1. As2In4PSb (P-42m): DFT (r2SCAN) theoretical density 5.382 g/cm³, mean NN distance 2.637 Å, a 6.176 Å, unit-cell edge length c 6.162 Å, In-site bond length averaged over the 4 nearest neighbours 2.674 Å
2. Si2CGe (Pmm2), -2.25% uniaxial strain along [010]: PET-MAD-S 1.6 (machine-learned potential) V/N 15.3 Å3/atom